* VAuZn2 [P4/mmm]: PET-OMat-S (machine-learned potential) mean atomic volume 15.1 Å³/atom